Simulation summary

r2SCAN+rVV10 run on Ba2RhN in P4/mmm finished: density of states at the Fermi energy = 0.61 per eV per atom
r2SCAN+rVV10 run on LaSc₂Te₄ (lanthanum scandium telluride) in Cmcm finished: density of states at the Fermi energy = 0.47 per eV per atom
r2SCAN run on La₂Pd₃AuSb₄ (lanthanum palladium gold antimonide) in P4̄m2 finished: density of states at the Fermi energy = 0.32 per eV per atom
r2SCAN run on TaVW2 in Fm-3m finished: density of states at the Fermi energy = 0.81 per eV per atom
r2SCAN run on La-Pt-Al compound LaPtAl₆ in P4/mmm finished: density of states at the Fermi energy = 0.22 per eV per atom
r2SCAN run on La-Pt-In-Al compound La₂Pt₄InAl₃ in P4̄m2 finished: density of states at the Fermi energy = 0.67 per eV per atom
r2SCAN run on Mg5Ag4In in P4/mmm finished: density of states at the Fermi energy = 0.29 per eV per atom
r2SCAN run on Sc-Mn-Rh compound ScMnRh₂ in Fm3̄m finished: density of states at the Fermi energy = 0.56 per eV per atom
r2SCAN run on Ca-V-Pd compound Ca₃VPd₁₂ in P4/mmm finished: density of states at the Fermi energy = 0.64 per eV per atom
r2SCAN run on Ca-Ni-Ga compound Ca₂Ni₃Ga₂ in C2/m finished: density of states at the Fermi energy = 0.53 per eV per atom
r2SCAN run on Y-Sc-Au compound Y₃ScAu₄ in P4/mmm finished: density of states at the Fermi energy = 0.56 per eV per atom
r2SCAN run on Hf₂Pd₉Te (hafnium palladium telluride) in P4/mmm finished: density of states at the Fermi energy = 0.47 per eV per atom